First-principles data

MnPtSe2S2 in P2/m; r2SCAN+rVV10+SOC (remark: not the ground state); magnetic moment 0.50 μB/atom
VIn3Ga in R-3m; DFT-PBEsol; magnetic moment 0.16 μB/atom
RhNi3(111) in Pm-3m, 4.1 Å slab; HSEsol (remark: doubtful: the run may have ended in a false, metastable or unconverged electronic or spin state); magnetic moment 0.97 μB/atom
FeCoNi3(100) in I4mm, 6.1 Å slab; DFT-HSE06 (remark: doubtful: the cells may be in different spin or electronic states, so their differences needn't come from the stated change); magnetic moment 1.57 μB/atom
Cr2SbTe6 in P-31m; DFT-PBEsol (remark: not the ground state); magnetic moment 0.51 μB/atom
RhNi4Cu4(001) in I4/mmm, 3.5 Å slab; WC; magnetic moment 0.43 μB/atom
Ru2CoCu in P-6m2; DFT (LDA) (remark: doubtful); magnetic moment 0.20 μB/atom
Fe5As(010) in Cmmm, 11.8 Å slab; DFT-PBEsol; magnetic moment 1.74 μB/atom
Mn2CrGeN in I4/mcm, (100) surface, 10.3 Å film; DFT-r2SCAN; magnetic moment 1.95 μB/atom
MgHg2MnTe4 in P-4m2; DFT-HSE06; magnetic moment 0.62 μB/atom
Co3Al4(10-11) in R-3m, 3.4 Å slab; optB86b-vdW+SOC; magnetic moment 0.28 μB/atom
Li3PrSb2 in P-3m1; WC; magnetic moment 0.33 μB/atom
La3CrAl3Ge2 in P-62m, (10-10) surface, 18.6 Å film; r2SCAN+rVV10; magnetic moment 0.38 μB/atom
IrNi5 in Cm, (010) surface, 5.1 Å film; DFT-r2SCAN; magnetic moment 0.89 μB/atom
Mo2Ru3Ni in P-6m2, (11-20) surface, 8.2 Å film; optPBE-vdW; magnetic moment 0.04 μB/atom
Co2Cu2Al(001) in I4/mmm, 14.2 Å slab; BEEF-vdW; magnetic moment 0.27 μB/atom
Co5Pd2 in C2/m; DFT-r2SCAN; magnetic moment 1.44 μB/atom
Cr12Fe2Ru in I4/m; DFT-PBEsol; magnetic moment 0.21 μB/atom
Zr3Fe(110) in P4/mmm, 9.0 Å slab; DFT-PBEsol (remark: doubtful); magnetic moment 0.05 μB/atom
NbV2S6 in P-31m; revTPSS; magnetic moment 0.26 μB/atom
UO2Cl, sheet; DFT-r2SCAN; magnetic moment 0.25 μB/atom
Hf2VS6 in R-3; r2SCAN+rVV10; magnetic moment 0.11 μB/atom
NiFe2Se4(110) in C2/m, 9.9 Å slab; DFT-r2SCAN (remark: doubtful); magnetic moment 0.78 μB/atom
CoPt4Zn in P4/mmm, (110) surface, 3.9 Å film; DFT-r2SCAN; magnetic moment 0.51 μB/atom
VSn2(0001) in P6222, 9.7 Å slab; DFT-HSE06; magnetic moment 0.80 μB/atom
copper stannate (CuSnO3) in Pmma; r2SCAN+D3(BJ); magnetic moment 0.20 μB/atom
Ir2Pt, (010)-cut slab, around 12 angstroms thick, outermost iridium swapped out for cobalt; vdW-DF-cx; magnetic moment 0.33 μB/atom
Co4NiIn5 in P4/mmm, (110) surface, 8.7 Å film; HSE12; magnetic moment 0.72 μB/atom
Rh4CoGa5(110) in P4/mmm, 8.4 Å slab; DFT-HSE06; magnetic moment 0.12 μB/atom
Ni3Sn-type UPt3; rVV10; magnetic moment 0.42 μB/atom
Hf4Fe(100) in I4/m, 3.8 Å slab; DFT-r2SCAN; magnetic moment 0.29 μB/atom
gadolinium aluminate perovskite(100), 5.3 Å slab; DFT-PBEsol; magnetic moment 1.40 μB/atom